Task: estimate the r2SCAN meta-GGA result for rhombohedral ordered Mg0.4Zn0.6S0.6Se0.4 in R3m, rhombohedral (remark: without LO-TO splitting).
Answer: highest zone-center phonon frequency 390 cm⁻¹

Q: What does HSE06 hybrid DFT give for tetragonal Sc2RuIn in P4/mmm, tetragonal (at 1.5 GPa) (remark: without LO-TO splitting)?
A: The highest zone-center phonon frequency is 315 cm⁻¹.

Task: estimate the MACE-MPA-0 (machine-learned potential) result for cubic CoZn in Pm-3m, cubic.
Answer: formation energy 0.03 eV per atom

Q: What does GGA-PBEsol give for orthorhombic Li3SbSe2Te2 in Cmm2, orthorhombic?
A: The mean electron effective mass is 0.40 electron masses.

Q: What does r2SCAN meta-GGA give for Ti6AgGe in P-6m2 (on the lattice of Ti6AgSn) (remark: doubtful)?
A: The resistivity from phonons at 300 K (in the basal plane) is 111.0 μΩ cm, the resistivity from phonons at 300 K (along c) is 193.0 μΩ cm, the electron-phonon coupling constant λ is 0.343 and the electrons' mean free path at 300 K is 2.031 nm.

Q: What does vdW-DF give for BaMg2AgAl in I4mm (remark: doubtful: it relaxed to a cell whose proportions differ from the given one's by over 8%)?
A: The calculated band gap is 0.00 eV.

Task: estimate the BEEF-vdW result for cubic perovskite CsCaCl3 in Pm-3m.
Answer: calculated band gap 5.53 eV

Task: estimate the r2SCAN meta-GGA result for rhombohedral Ba2Ag in R-3m, rhombohedral.
Answer: resistivity times mean free path, ρλ (in the basal plane) 26.95 10⁻¹⁶ Ω m² and resistivity times mean free path, ρλ (along c) 19.47 10⁻¹⁶ Ω m²